First-principles data

crystal, symmetry, functional, remark, result
YZrNi2P2, P63/mmc, r2SCAN, -, colour CIELAB (L*) 68; colour CIELAB (a*) 5; colour CIELAB (b*) -4; colour CIELAB (C*) 6
AgTe2S4, C2/m, r²SCAN+rVV10, -, nearest neighbours (Ag–S) 2.38 Å; nearest neighbours (Te–S) 2.64 Å
tetragonal Ba₂Mg₄Sn₃Sb, "P-4m2, No. 115", r2SCAN, -, field gradient Vzz (Ba) 3.53 ×10²¹ V/m²; field gradient's asymmetry (Ba) 0.52; quadrupole coupling size (Ba) 20.1 MHz; highest NQR line (Ba) 10.5 MHz; field gradient Vzz (Sb) -22.7 ×10²¹ V/m²; field gradient's asymmetry (Sb) 0.00
tetragonal MnRhPdGe, "I-4m2, No. 119", r2SCAN, -, mean Bader basin volume (Mn) 10.3 Å³; mean Bader basin volume (Rh) 16.8 Å³; mean Bader basin volume (Pd) 16.1 Å³; mean Bader basin volume (Ge) 13.8 Å³
rhombohedral CsF₃, "R-3m, No. 166", r²SCAN with spin–orbit coupling, -, valence spin splitting 0.00 meV; valence spin splitting coefficient α 0.00 eV Å; conduction spin splitting 0.00 meV; conduction spin splitting coefficient α 0.00 eV Å
Tl2SrCaF6, P21/c, r2SCAN, -, energy above hull 65 meV/atom; cohesive energy 4.56 eV/atom; density 5.80 g/cm³; formation energy with spin-orbit coupling -3.194 eV/atom
tetragonal CoRu₄Ga₅, "P4/mmm, No. 123", r2SCAN, -, largest spin moment within a sphere 0.88 μB
Pb3Cr2(PO4)4, P21/c, r²SCAN+U, -, Curie Weiss temperature -11 K
Ba8IrPt2Au, Cmmm, r2SCAN, -, width of hyperbolic range 0.00 eV; mean interband ε2 from 800 to 2500 nm 21
tetragonal Na₂SrPuF₈, "I-4m2, No. 119", r2SCAN, -, electron density of states mass 25 m_e; effective density of conduction states at 300 K 3.1e+21 per cm³; distance to the next conduction band of its spin 0.01 eV; distance to the conduction bottom of the other spin 0.98 eV; hole mass 33 m_e; hole density of states mass 18 m_e
tetragonal Sc₄In₅, "I4/mmm, No. 139", r2SCAN, -, nearest neighbours (In–In) 3.08 Å; nearest neighbours (Sc–In) 3.10 Å
Y3ZnC3, Pmma, r²SCAN+rVV10, -, reflectance (450 nm) 32 %; reflectance (550 nm) 33 %; reflectance (633 nm) 39 %; reflectance (650 nm) 40 %
monoclinic LaCrOSe₂, "C2/m, No. 12", r2SCAN, -, elastic constant (C11) 162 GPa; elastic constant (C12) 65.5 GPa; elastic constant (C13) 56.0 GPa; elastic constant (C22) 169 GPa; elastic constant (C23) 59.5 GPa; elastic constant (C33) 166 GPa
Mg2Pd5Pt4, P-1, r2SCAN, -, elastic constant (C45) -13.4 GPa; elastic constant (C46) -7.7 GPa; elastic constant (C56) 7.7 GPa
orthorhombic CsCuNpS₃, "Cmcm, No. 63", r²SCAN+rVV10, -, magnetisation 0.23 T
monoclinic MoOI₂, "C2/m, No. 12", r²SCAN+U+rVV10, -, field gradient Vzz (Mo) -25.4 ×10²¹ V/m²; field gradient's asymmetry (Mo) 0.07; quadrupole coupling size (Mo) 13.5 MHz; highest NQR line (Mo) 4.06 MHz; field gradient Vzz (O) 1.22 ×10²¹ V/m²; field gradient's asymmetry (O) 0.46
CoAg3Zn4, P4/mmm, r2SCAN, -, "electrons per atom (filled shells, Co 3d) 8.0; band centre from the Fermi level (filled shells, Co 3d) -2.15 eV; electrons per atom (filled shells, Ag 4d) 9.9; band centre from the Fermi level (filled shells, Ag 4d) -5.40 eV; electrons per atom (filled shells, Zn 3d) 10; band centre from the Fermi level (filled shells, Zn 3d) -7.69 eV"
monoclinic Li₄MgNi₃O₈, "P2/c, No. 13", r²SCAN+U, -, electron mass (along b) 1.6 m_e; electron mass (at 5° from c) 1.9 m_e; electron mass (at 5° from the normal to the bc plane) 2.5 m_e
tetragonal La₅YIn₄, "P4/mmm, No. 123", r2SCAN, "metallic, and in good metals electrons carry most of the heat", bulk over shear modulus 2.20; longitudinal sound speed 3.39 km/s; transverse sound speed 1.81 km/s; mean sound speed 2.02 km/s; Debye temperature 189 K; minimum lattice thermal conductivity 0.38 W/(m K)
tetragonal Zr₂CrPd₉, "P4/mmm, No. 123", r2SCAN, -, bulk modulus 174 GPa
orthorhombic Y₃Ag₂Ga₃, "Cmcm, No. 63", r2SCAN, -, width of hyperbolic range 0.00 eV; mean interband ε2 from 800 to 2500 nm 39
monoclinic YbCu₂Mo₃O₁₂, "P2₁/m, No. 11", r²SCAN+U, -, permittivity at 633 nm (ε1) 5.5; permittivity at 633 nm (ε2) 1.6
C5H12AlN, P21/c, r²SCAN+rVV10, -, bulk modulus 10 GPa
Cs3AgCa2Cl9, P-3m1, r2SCAN, -, mean field temperature 46 K; Curie Weiss temperature 46 K; magnon bandwidth 36 meV